DFT results

Formula & System & Theory & Remark & Result \\
\hline
AlH(CH$_3$)$_2$(ad) → Al(CH$_3$)$_2$(ad) + H(ad) on Al/Ni-terminated NiAl(110) precovered with CH$_3$ at 5.3 × 10¹⁴ cm⁻² & 0.94 nm² surface supercell & optB88-vdW//rev-vdW-DF2 & this method puts whole depositions too far uphill & reaction energy (each species adsorbed separately) 0.00 eV \\
reaction AlH$_2$* + NiCl$_2$* → AlH$_2$Cl* + NiCl* on the Al-terminated Ni$_2$Al$_3$(10-11) surface & - & optB88-vdW//rev-vdW-DF2 & this method puts whole depositions too far uphill & reaction energy (each species adsorbed separately) -0.20 eV \\
splitting of surface-bound SiHBr into surface-bound SiBr and one hydrogen adatom on the molybdenum/silicon-terminated (110) face of tetragonal MoSi$_2$ & - & RPBE//rev-vdW-DF2 & not checked against measurements & reaction energy (each species adsorbed separately) 0.21 eV \\
Ta(110) with 7.3×10¹⁴ F/cm² on its terrace & etch step *TaF3 + *F → TaF4(g) (the Ta is an adatom, and takes F from the terrace), surface unit cell of 1.23 nm² & RPBE//r2SCAN+rVV10 & not checked against measurements; its electronic state is in doubt & reaction energy (to the adsorbed products, before desorption) -0.21 eV; reaction energy (to the adsorbed product in its lowest form found) -0.81 eV \\
the reaction CH3OH* → CH3O* + H* on Mo(110) precovered with 4.5 N(CH3)2 per nm² & 1.12 nm² cell & rev-vdW-DF2 & not checked against measurements; the layer rearranges into a higher form than its reference, and a lower one may exist & reaction energy (each species adsorbed separately) -1.66 eV \\
α-cristobalite SiO$_2$(101) with a single-silanol density of 4.9 nm⁻² & reaction O-Pd(acac)* + N2H4 → O-Pd(NHNH2)* + Hacac (co-reactant's ligand exchange; following O-H* + Pd(acac)2 → O-Pd(acac)* + Hacac; the grafted Pd is bonded to one O and one OH of the surface), 1.63 nm² surface cell & HSE06-D3(BJ)//r2SCAN+rVV10 & not checked against measurements; its electronic state is in doubt & reaction energy (from the separated reactants to the separated products) 1.06 eV; desorption energy of the gaseous product 1.17 eV \\
elementary step NH$_2$NH* + * → NH$_2$N* + H* on Pt(111) & - & rev-vdW-DF2 & not checked against measurements & reaction energy (each species adsorbed separately) 0.12 eV \\
cleavage of HCO* into CO* and H* on Al/Cu-terminated η2-CuAl(001) (setting with b shortest and a longest) & - & rev-vdW-DF2 & not checked against measurements & reaction energy (each species adsorbed separately) 0.73 eV \\
reaction SiClF$_3$* → SiClF$_2$* + F* on Si-terminated ZrSi$_2$(021) (axes c < a < b) & - & rev-vdW-DF2 & not checked against measurements & reaction energy (each species adsorbed separately) -0.89 eV \\
hydroxylated hexagonal La$_2$O$_3$(0001) at a coverage of 10.0 OH per nm² & reaction O-H* + InMe3 → O-InMe2* + CH4 (first ligand exchange), surface cell area 1.20 nm² & RPBE//r2SCAN+rVV10 & not checked against measurements; other bonds change too & reaction energy (from the separated reactants to the separated products) -1.10 eV; reaction energy (from the separated reactants to the adsorbed products, before desorption) -0.92 eV; desorption energy of the gaseous product -0.18 eV \\
hydroxylated α-Al$_2$O$_3$ (0001) with a bridging OH density of 15.3 nm⁻² & reaction O-H* + (O)2Zr(NEtMe)2* → (O)3Zr(NEtMe)* + HNEtMe (later ligand exchange; following O-H* + Zr(NEtMe)4 → O-Zr(NEtMe)3* + HNEtMe and then O-H* + O-Zr(NEtMe)3* → (O)2Zr(NEtMe)2* + HNEtMe; the grafted Zr is bonded to two O and one OH of the surface), 1.37 nm² surface cell & rev-vdW-DF2//r2SCAN+rVV10 & not checked against measurements & reaction energy (to the separated products) 0.15 eV; reaction energy (to the separated products, at the best site found) 0.09 eV; reaction energy (to the adsorbed products, before desorption) -0.65 eV; desorption energy of the gaseous product 0.80 eV \\
the reaction Al(CH3CH(CH2)CH3)2(CH3O)* → Al(CH3CH(CH2)CH3)(CH3O)* + CH3CH(CH2)CH3* on Al-terminated D023-ZrAl3(110) & - & rev-vdW-DF2 & this method puts whole depositions too far uphill & reaction energy (each species adsorbed separately) -0.21 eV \\
Si0.5Ge0.5(100)-(2×1), with one Cl on each dimer atom & etch step (*Ge)GeCl3 + *Ge-Cl → *Ge + *Ge + GeCl4(g) (GeCl4 leaving, with a neighbour's Cl; once the site has reacted with 2 Cl2), at a site where one Ge atom starts bonded to Cl at 2.17, Cl at 2.17, Cl at 2.18, Ge at 2.57 Å, 1.22 nm² cell & r2SCAN+rVV10 & this method missed its lab check on desorption; includes the strain of a crowded layer; one random arrangement of the alloy & reaction energy (to the separated products) -0.21 eV; desorption energy of the gaseous product 0.27 eV \\
H abstraction from CH$_3$CH$_2$OH* by Me-amd* yielding CH$_3$CH$_2$O* and HMe-amd* on the (0001) surface of cobalt & HMe-amd: N,N'-dimethylacetamidine, Me-amd: N,N'-dimethylacetamidinate & optB88-vdW//rev-vdW-DF2 & not checked against measurements & reaction energy (each species adsorbed separately) -0.39 eV \\
decomposition of adsorbed Si$_2$H$_6$ to adsorbed SiH$_3$SiH$_2$ and adsorbed H on silicon-terminated TaSi$_2$(10-12) with 11.8 preadsorbed silicon atoms per square nanometer & 1.53 nm² surface supercell & optB88-vdW//rev-vdW-DF2 & not checked against measurements & reaction energy (each species adsorbed separately) -1.16 eV \\
reaction HCOOH* + Cl* → HCOO* + HCl* on Ir(111) precovered with 7.8 Cl per nm² & 1.03 nm² surface supercell & optB88-vdW//rev-vdW-DF2 & not checked against measurements; the search may have missed a lower arrangement of the layer & reaction energy (each species adsorbed separately) 0.13 eV \\
decomposition of adsorbed Si$_2$H$_6$ to adsorbed SiH$_3$SiH$_2$ and adsorbed H on silicon-terminated Mo$_3$Si(110) with 8.9 preadsorbed silicon atoms per square nanometer & 1.35 nm² surface supercell & optB88-vdW//rev-vdW-DF2 & not checked against measurements & reaction energy (each species adsorbed separately) -0.85 eV \\
reaction CH$_3$OH* + F* → CH$_3$O* + HF* on Rh(111) precovered with 9.9 F per nm² & 1.01 nm² surface supercell & RPBE//rev-vdW-DF2 & not checked against measurements; an adsorbed state may be short-lived & reaction energy (each species adsorbed separately) -0.36 eV \\
Co(CH$_3$C(O)CC(CH$_3$)O)(acac)* → Co(acac)* + CH$_3$C(O)CC(CH$_3$)O* on the Co/Si-terminated CoSi$_2$(110) surface & acac: acetylacetonate & optB88-vdW//rev-vdW-DF2 & this method puts whole depositions too far uphill; the surface itself rearranges & reaction energy (each species adsorbed separately) -1.91 eV \\
monoclinic HfO$_2$(-111) hydroxylated to 2.3 terminal OH/nm² and 2.3 bridging OH/nm² & reaction O-H* + GeBr4 → O-GeBr3* + HBr (first ligand exchange), 1.31 nm² surface cell & r2SCAN+rVV10 & not checked against measurements & reaction energy (from the separated reactants to the separated products, at the best site found) -0.62 eV \\
Ge(110), with one F on each top Ge atom & etch step (*Ge)GeF3 + *Ge-F → *Ge + *Ge + GeF4(g) (GeF4 leaving, with a neighbour's F; once the site has reacted with 2 F2), 1.36 nm² cell & HSE06-D3(BJ)//r2SCAN+rVV10 with a ωB97M-V cluster correction & not checked against measurements; may include the relief of strain in an etched pit; other bonds change too & reaction energy (to the adsorbed products, before desorption) 0.86 eV \\
the reaction CH3CHC* → CH2CHC* + H* on Sc/Si-terminated ScSi(010) (axes c < a < b) & - & rev-vdW-DF2 & not checked against measurements & reaction energy (each species adsorbed separately) 0.00 eV \\
reaction Cu(hfac)(cod)* + O* → Cu(cyclo[CH2CH2CHCHCH2CHCHCH])(hfac)* + OH* on Cu(111) & cod: 1,5-cyclooctadiene, hfac: hexafluoroacetylacetonate & r2SCAN+rVV10//rev-vdW-DF2 & this method puts whole depositions too far uphill & reaction energy (each species adsorbed separately) -0.37 eV \\
the reaction SiCl3F* → SiCl2F* + Cl* on Ni/Si-terminated NiSi(010) (axes b < a < c) & - & r2SCAN+rVV10//rev-vdW-DF2 & not checked against measurements & reaction energy (each species adsorbed separately) -1.34 eV \\
elementary step CH$_3$C(CH$_2$)(CH$_3$)NH$_2$* + * → CH$_3$C(CH)(CH$_3$)NH$_2$* + H* on W(110) & - & rev-vdW-DF2 & not checked against measurements & reaction energy (each species adsorbed separately) -0.73 eV \\
amorphous silicon nitride with excess silicon and 13 at.% incorporated H (SiN:H, simulated as Si$_{52}$N$_{56}$H$_{16}$) & reaction Si-H + NH3 → Si-NH2 + H2 of one molecule with one Si-H bond, one site selected for low TS energy, d(Si–H) = 1.49 Å, attacked Si with 2 H and 2 N neighbors, leaving H with 1 Si & r2SCAN+rVV10 & this method missed its lab check on reaction energies; the glass is a bond-switching model & reaction energy (from the free gas and the empty glass, with the by-product removed to the gas, negative if favourable) -0.73 eV \\
the reaction Al(hfac)(CH3)2* → Al(CH3)2* + hfac* on Al/Cu-terminated θ-CuAl2(101) & hfac: hexafluoroacetylacetonate & optB88-vdW//rev-vdW-DF2 & this method puts whole depositions too far uphill; the surface itself rearranges & reaction energy (each species adsorbed separately) 0.73 eV \\
AlN(10-10), otherwise clean & reaction Al(CH3)2* → AlCH3* + CH3* (decomposition of an adsorbed fragment; the group's CH3 moves to a surface Al atom that is three or more bonds from its site, and its Al atom bonds to a surface N atom that is two bonds from its site) at two bonded surface atoms (Al-H and N-Al(CH3)2), 1.23 nm² surface cell & RPBE//r2SCAN+rVV10 & not checked against measurements & reaction energy -0.30 eV; reaction energy (to the product, at the best site found) -0.51 eV \\
H-covered 4H-SiC(0001) with bilayer steps, apart from the reacting sites & reaction CH3* + H* → CH2* + H2(g) (elimination from an adsorbed fragment; the group's H leaves with the other site's H) at two neighbouring atoms of a step's edge (C-CH3 and C-H), surface cell area 2.62 nm² & rev-vdW-DF2//r2SCAN+rVV10 & not checked against measurements & reaction energy (to the separated products) 3.70 eV; reaction energy (to the adsorbed products, before desorption) 3.61 eV; desorption energy of the gaseous product 0.08 eV \\
hydrogenated a-SiCN containing 21 atom % H (Si$_{46}$N$_{32}$C$_{26}$H$_{28}$ supercell) & reaction Si-H + HCl → Si-Cl + H2 of one molecule with one Si-H bond, one representative site, reacting bond 1.5 Å, attacked Si coordinated by H (1.50 Å) and 3 C (1.78, 1.82, 1.97 Å), leaving H by 1 Si & r2SCAN on r2SCAN+rVV10 geometries & the same calculation in r2SCAN+rVV10 missed its lab check on reaction energies; the glass is a bond-switching model; this glass's gap and easiest reactions may be those of defects & reaction energy (from the free gas and the empty glass, with the by-product removed to the gas, negative if favourable) -0.81 eV \\
reaction RuO(cymene)* → Ru(cymene)* + O* on Ru(10-15) precovered with 8.9 O per nm² & 1.69 nm² cell, cymene: p-cymene & r2SCAN+rVV10//rev-vdW-DF2 & this method puts whole depositions too far uphill; the layer rearranges into a higher form than its reference, and a lower one may exist; the layer rearranges into a lower form than its reference; the layer has a lower arrangement that the search missed; the search may have missed a lower arrangement of the layer & reaction energy (each species adsorbed separately) -0.86 eV \\
the reaction CH3Cl* → CH3* + Cl* on Si-terminated Mo5Si3(110) & - & optB88-vdW//rev-vdW-DF2 & not checked against measurements & reaction energy (each species adsorbed separately) -1.93 eV \\